According to PBE0-D3(BJ)/SMD//B3LYP-D4, the aqueous cleavage of the Si-N bond of SiF3-NH2 (a cluster model of silicon nitride) by F⁻ (3 further explicit waters, etchant at 1 mol/L, associative path) (remark: this method missed its lab check) has a Gibbs free energy change from the separated reactants to the product complex at 25 °C of -48.4 kJ mol⁻¹.
According to ωB97M-V/SMD//B3LYP-D4, the breaking in water of the silicon–oxygen bond of SiF3-OSi(OH)3, a cluster mimicking SiO2, by NH2OH binding through its own oxygen (3 further explicit waters, etchant at 1 mol/L, associative path) (remark: this method missed its lab check) has a Gibbs free energy change from the separated reactants to the product complex at 25 °C of -13.6 kJ mol⁻¹.
According to ωB97M-V/C-PCM//B3LYP-D4, Si–Si bond rupture in aqueous medium with OH⁻ as the etching species (silicon represented by the cluster SiH2(OH)–Si(OH)3) (3 further explicit waters, etchant at 1 mol/L, associative path) (remark: this method missed its lab check) has a Gibbs free energy change from the separated reactants to the product complex at 25 °C of -155.5 kJ mol⁻¹.
At the r²SCAN-D4/SMD//B3LYP-D4 level, the acetic acid attack in water that cleaves the Ta–O bond of a TaO(OH)2-OTaO(OH)2 cluster used to model Ta2O5 (3 further explicit waters, etchant at 1 mol/L, a path on which the metal first binds the new group) (remark: this method missed its lab check; includes the metal's uptake of water; the metal may hold too few waters; forms with a further bridge, which can be much lower, were left out) shows a Gibbs free energy change from the separated reactants to the product complex at 25 °C of -60.6 kJ mol⁻¹.
At the LC-ωPBE-D3(BJ)/SMD//B3LYP-D4 level, the aqueous cleavage of the B-N bond of B(OH)2-NHB(NH2)2 (a cluster model of boron nitride) by HF2⁻ (3 further explicit waters, etchant at 1 mol/L, associative path) (remark: this method missed its lab check) shows a Gibbs free energy change from the separated reactants to the product complex at 25 °C of -7.4 kJ mol⁻¹.
According to r²SCAN-D4/SMD//B3LYP-D4, the rupture of the Si–N linkage upon HF2⁻ attack on Si(OH)2F–NHSiH3 (a molecular model of silicon nitride) in aqueous media (3 further explicit waters, etchant at 1 mol/L, associative path) (remark: this method missed its lab check) has a Gibbs free energy change from the separated reactants to the product complex at 25 °C of -46.1 kJ mol⁻¹.
At the PBE0-D3(BJ)/SMD//B3LYP-D4 level, the aqueous cleavage of the Hf-O bond of Hf(OH)3-OTi(OH)3 (a cluster model of doped or mixed HfO2) by HCl (3 further explicit waters, etchant at 1 mol/L, its parts already together, a path on which the metal first binds the new group) (remark: this method missed its lab check; includes the metal's uptake of water; the metal may hold too few waters; forms with a further bridge, which can be much lower, were left out) shows a Gibbs free energy change from the separated reactants to the product complex at 25 °C of -27.1 kJ mol⁻¹.
According to ωB97M-V/SMD//B3LYP-D4, the reaction of Si(OH)F2–OSiH3 (model compound for SiO2) with H3PO4 and the H3O⁺ ion that cleaves the Si–O linkage in water (3 further explicit waters, etchant at 1 mol/L, its parts already together, associative path) (remark: this method missed its lab check) has a Gibbs free energy change from the separated reactants to the product complex at 25 °C of 39.4 kJ mol⁻¹.
According to r²SCAN-D4/SMD//B3LYP-D4, the aqueous cleavage of the Ge-N bond of Ge(OH)3-NHGeH3 (a cluster model of germanium oxynitride) by HF2⁻ (3 further explicit waters, etchant at 1 mol/L, associative path) (remark: this method missed its lab check) has a Gibbs free energy change from the separated reactants to the product complex at 25 °C of -37.6 kJ mol⁻¹.
At the LC-ωPBE-D3(BJ)/SMD//B3LYP-D4 level, the aqueous cleavage of the Si-N bond of SiCl(OH)2-NHSiH3 (a cluster model of nitride with leftover Cl) by acid hydrolysis with H3O⁺ (3 further explicit waters, etchant at 1 mol/L, associative path) (remark: this method missed its lab check) shows a Gibbs free energy change from the separated reactants to the product complex at 25 °C of -23.0 kJ mol⁻¹.
According to LC-ωPBE-D3(BJ)/SMD//B3LYP-D4, the H3PO4-mediated splitting of the Ti–O bond in the Ti(OH)3-OSi(OH)3 cluster model of titanium silicate in aqueous media (3 further explicit waters, etchant at 1 mol/L, a path on which the metal first binds the new group) (remark: this method missed its lab check; includes the metal's uptake of water; the metal may hold too few waters; forms with a further bridge, which can be much lower, were left out) has a Gibbs free energy change from the separated reactants to the product complex at 25 °C of -0.2 kJ mol⁻¹.
At the PBE0-D3(BJ)/SMD//B3LYP-D4 level, the aqueous cleavage of the Si-O bond of Si(OH)-O at a corner of the prism Si6O9, on the edge between its two triangles, whose other corners bear H (a cluster model of SiO2) by water (helped by H3PO4) (3 further explicit waters, etchant at 1 mol/L, associative path) (remark: this method missed its lab check) shows a Gibbs free energy change from the separated reactants to the product complex at 25 °C of 28.2 kJ mol⁻¹.
According to PBE0-D3(BJ)/SMD//B3LYP-D4, the aqueous cleavage of the Hf-O bond of Hf(OH)3-OHf(OH)3 (a cluster model of HfO2) by H2PO4⁻ (3 further explicit waters, etchant at 1 mol/L, a path on which the metal first binds the new group) (remark: this method missed its lab check; includes the metal's uptake of water; the metal may hold too few waters; forms with a further bridge, which can be much lower, were left out) has a Gibbs free energy change from the separated reactants to the product complex at 25 °C of -58.1 kJ mol⁻¹.
According to ωB97M-V/SMD//B3LYP-D4, aqueous Ga-Sb scission with HCl as the etching species (Ga(OH)2(H2O)-SbH2 cluster for GaSb) (3 further explicit waters, etchant at 1 mol/L, its parts already together, a path on which the metal first binds the new group) (remark: this method missed its lab check; includes the metal's uptake of water; the metal may hold too few waters) has a Gibbs free energy change from the separated reactants to the product complex at 25 °C of -30.3 kJ mol⁻¹.
At the PBE0-D3(BJ)/SMD//B3LYP-D4 level, the aqueous Ti(OH)2F-OTi(OH)3 + F⁻ reaction (Ti–O cleavage, TiO2 cluster model) (3 further explicit waters, etchant at 1 mol/L, a path on which the metal first binds the new group) (remark: this method missed its lab check; includes the metal's uptake of water; the metal may hold too few waters; forms with a further bridge, which can be much lower, were left out) shows a Gibbs free energy change from the separated reactants to the product complex at 25 °C of -3.5 kJ mol⁻¹.
At the LC-ωPBE-D3(BJ)/SMD//B3LYP-D4 level, the aqueous cleavage of the Ge-Ge bond of Ge(OH)2-Ge on an edge of a ten-atom cage cut from germanium and capped with H, as on a (100) face (a cluster model of germanium) by HF (3 further explicit waters, etchant at 1 mol/L, associative path) (remark: this method missed its lab check) shows a Gibbs free energy change from the separated reactants to the product complex at 25 °C of 12.8 kJ mol⁻¹.
At the r²SCAN-D4/SMD//B3LYP-D4 level, the reaction of H2F3⁻(aq) with the low-k SiOCH model cluster Si(CH3)(OH)2-OSiH3 that cleaves the Si–O bond (3 further explicit waters, etchant at 1 mol/L, associative path) (remark: this method missed its lab check) shows a Gibbs free energy change from the separated reactants to the product complex at 25 °C of 3.1 kJ mol⁻¹.
At the DLPNO-CCSD(T)/CBS//B3LYP-D4 plus ωB97M-V/SMD solvation level, the aqueous cleavage of the Si-Si bond of Si(SiH3)(CH3)(OH)-SiH3 (a cluster model of silicon with carbon) by F⁻ (3 further explicit waters, etchant at 1 mol/L, associative path) (remark: this method missed its lab check) shows a Gibbs free energy change from the separated reactants to the product complex at 25 °C of -62.2 kJ mol⁻¹.
At the ωB97M-V/SMD//B3LYP-D4 level, the aqueous In(OH)2(H2O)-OIn(OH)2(H2O) + H2PO4⁻ reaction (In–O cleavage, In2O3 cluster model) (3 further explicit waters, etchant at 1 mol/L, a path on which the metal first binds the new group) (remark: this method missed its lab check; includes the metal's uptake of water; the metal may hold too few waters; forms with a further bridge, which can be much lower, were left out) shows a Gibbs free energy change from the separated reactants to the product complex at 25 °C of -50.2 kJ mol⁻¹.
According to r²SCAN-D4/SMD//B3LYP-D4, the acetic acid attack in water that cleaves the Si–O bond of a Si(OH)3-OSi(OH)3 cluster used to model SiO2 (3 further explicit waters, etchant at 1 mol/L, associative path) (remark: this method missed its lab check) has a Gibbs free energy change from the separated reactants to the product complex at 25 °C of 35.4 kJ mol⁻¹.
According to r²SCAN-D4/SMD//B3LYP-D4, the HCl-mediated splitting of the Ti–O bond in the Ti(OH)3-OSi(OH)3 cluster model of titanium silicate in aqueous media (3 further explicit waters, etchant at 1 mol/L, its parts already together, a path on which the metal first binds the new group) (remark: this method missed its lab check; includes the metal's uptake of water; the metal may hold too few waters; forms with a further bridge, which can be much lower, were left out) has a Gibbs free energy change from the separated reactants to the product complex at 25 °C of 5.5 kJ mol⁻¹.
At the PBE0-D3(BJ)/SMD//B3LYP-D4 level, Si–O bond scission by H3PO4 in water for the SiH(OH)2–OSiH3 cluster model of hydrogen silsesquioxane (HSQ) (3 further explicit waters, etchant at 1 mol/L, associative path) (remark: this method missed its lab check) shows a Gibbs free energy change from the separated reactants to the product complex at 25 °C of 20.9 kJ mol⁻¹.
According to LC-ωPBE-D3(BJ)/SMD//B3LYP-D4, the breaking of the Ga–O bond in the [Ga(OH)3-OSi(OH)3]⁻ cluster model of gallium silicate by aqueous HF2⁻ (3 further explicit waters, etchant at 1 mol/L, a path on which the metal first binds the new group) (remark: this method missed its lab check; continuum solvation is poor at so high a charge; includes the metal's uptake of water; the metal may hold too few waters; forms with a further bridge, which can be much lower, were left out) has a Gibbs free energy change from the separated reactants to the product complex at 25 °C of 10.8 kJ mol⁻¹.
At the ωB97M-V/C-PCM//B3LYP-D4 level, the cleavage of the Ge–O bond by H2O2 (O–O bond retained) in water for the GeCl(OH)2-OGeH3 cluster model of GeO2 (3 further explicit waters, etchant at 1 mol/L, associative path) (remark: this method missed its lab check) shows a Gibbs free energy change from the separated reactants to the product complex at 25 °C of 42.1 kJ mol⁻¹.